First-principles data

| Formula | Space group | System | Theory | Remark | Result |
|---|---|---|---|---|---|
| monoclinic Al2Ga3As4Sb | Cm, monoclinic | neutral Al vacancy (site 1 of 2), 30-atom cell | HSE06 | doubtful: the moment doesn't fit the electron count, so bands are partly filled on this k-mesh | computed maximum bandgap in the neighbourhood of the Fermi energy 1.022 eV; computed gap between the highest occupied and lowest unoccupied levels 0.000 eV; total spin magnetic moment of the cell 1.25 μ_B; largest local spin magnetic moment μ_spin 0.294 μ_B |
| Au2Sb | P63/mmc | Ga substituting for Sb, 1 in 8 | PET-OMAD-S (machine-learned potential) | - | substitution energy -0.2 eV |
| orthorhombic GaNb3C | Cmcm, orthorhombic | Hf at the Nb position (14-fold site), 1 in 18 | optPBE-vdW | - | electronic density of states near the Fermi level (within about 0.4 eV) 0.468 states/eV per atom |
| orthorhombic GaPd2La5 | Fmmm, orthorhombic | neutral Ga self-interstitial, 32-atom cell | r²SCAN+SOC | - | electronic density of states near the Fermi level (within about 0.4 eV) 0.953 states/eV per atom |
| tetragonal PdCoZr4 | P4/mcc, tetragonal | - | optPBE-vdW | - | electronic density of states near the Fermi level (within about 0.4 eV) 1.161 states/eV per atom |
| monoclinic GeSi2C3 | Cm, monoclinic | - | r2SCAN | - | unit cell dimension a 10.47 Å; b lattice parameter 3.137 Å; unit-cell parameter c 4.576 Å; density ρ 4.028 g/cm³; average nearest-neighbor distance ⟨d_NN⟩ 1.772 Å; mean separation ⟨d⟩ between silicon and its 2 closest neighbors 1.916 Å |
| Ag2Ga3Al6 | R-3m | Hg substituting for Ga (site 1 of 2), 1 in 12 | SG4 | - | electronic density of states near the Fermi level (within about 0.4 eV) 0.355 states/eV per atom |
| MgV2O4 | R3m | neutral Mg vacancy (4-fold site), 28-atom cell, from the pure elements | PBEsol | - | defect formation energy 3.2 eV |
| wurtzite BP | P63mc | Li substituting for B, 1 in 24 | r2SCAN | - | unit cell dimension a 3.205 Å; unit-cell parameter c 5.341 Å; mean distance between the dopant and its 4 nearest neighbours 2.161 Å; ΔV/V (per-atom volumes) 1.755 % |
| (100) tetragonal Ga2Pd7Sc surface | I4/mmm, tetragonal | 8.0 Å film | HISS | doubtful: it includes the strain energy of another functional's geometry | surface energy 1.5 J/m² |
| hexagonal Ni2Fe | P-62m, hexagonal | neutral interstitial H, 27-atom cell | HSE06 | doubtful: the cells may be in different spin or electronic states, so their differences needn't come from the stated change | electronic density of states near the Fermi level (within about 0.4 eV) 0.276 states/eV per atom; spin polarization near E_F -18.30 %; total spin magnetic moment of the cell 41.9 μ_B; largest local spin magnetic moment μ_spin 3.309 μ_B |
| (110) tetragonal SnS2 surface | I-42d, tetragonal | 8.1 Å film | sX-LDA | doubtful: it includes the strain energy of another functional's geometry | surface energy 0.7 J/m² |
| monoclinic Ga7As2Sb5 | Cm, monoclinic | Sn at the Sb position (site 5 of 5), 1 in 15 | r2SCAN | - | substitution energy 0.8 eV |
| Y2Pd6P3 | P31m | S substituting for P, 1 in 9 | r2SCAN | - | unit cell dimension a 7.263 Å; unit-cell parameter c 4.094 Å; mean distance between the dopant and its 5 nearest neighbours 2.574 Å; ΔV/V (per-atom volumes) 0.404 % |
| trigonal SnGa2Co2 | P-3m1, trigonal | Si at the Ga position, 8.33% Si | r2SCAN | - | unit cell dimension a 4.181 Å; unit-cell parameter c 4.848 Å; mean distance between the dopant and its 11 nearest neighbours 2.683 Å; ΔV/V (per-atom volumes) -0.612 % |
| orthorhombic Pb4CaS5 | Immm, orthorhombic | - | PET-OMat-S (machine-learned potential) | - | bulk modulus 54 GPa |